{"compound": "W2Se3S", "space_group": "Cm", "system": "sheet, 1 layer", "method": "optB86b-vdW", "computed band gap Eg [eV]": 1.67}